Simulation summary

Formula, Symmetry, Functional, Result
MgPd3P, P21/m, PET-MAD-S 1.6 (machine-learned potential), enthalpy of formation -0.60 eV/atom
As2 Co1 P2 Rh1, #7, MACE-MPA-0 (machine-learned potential), G_Hill 84.79 GPa; polycrystalline Young's modulus (Hill) 216.5 GPa; maximum zone-centre phonon frequency ω_max of the modelled cell 402.8 cm⁻¹; mixing energy relative to RhAsP and CoAsP in the P21/c structure 19.45 meV atom⁻¹; Hill-averaged Poisson ratio 0.277; longitudinal acoustic velocity (polycrystalline average) 6.408 km/s
N1 Sc2 Sn1, #194, MS-B86bl, density of electronic states g(E) within roughly 0.2 eV on either side of the Fermi level 0.306 states/eV per atom
Co1 Cu2 Ru1 Ti4, #99, PET-OMat-S (machine-learned potential), elastic stiffness constant C44 73.56 GPa; Hill-averaged Poisson ratio 0.306; longitudinal acoustic velocity (polycrystalline average) 5.774 km/s; transverse sound velocity vt of the polycrystalline aggregate 3.052 km/s; Debye temperature derived from elastic moduli 419.1 K